{"formula": "Al3 Sc4 Sn1", "sg": "Pmm2", "xc": "r²SCAN", "distance between nearest aluminum atoms [Å]": 2.60, "NN Al–Sn separation [Å]": 2.71, "NN Sc–Al separation [Å]": 2.90, "NN Sc–Sn separation [Å]": 2.94}
{"formula": "MnPaSe3", "sg": "Cmcm", "xc": "r²SCAN", "NN Mn–Se separation [Å]": 2.56, "NN Pa–Se separation [Å]": 2.88}
{"formula": "F5 Mn3 O1", "sg": "P2/m", "xc": "r2SCAN+U", "NN Mn–O separation [Å]": 1.92, "NN Mn–F separation [Å]": 2.07}
{"formula": "VFe4", "sg": "P42/m", "xc": "r²SCAN", "distance between nearest iron atoms [Å]": 2.47, "NN V–Fe separation [Å]": 2.47}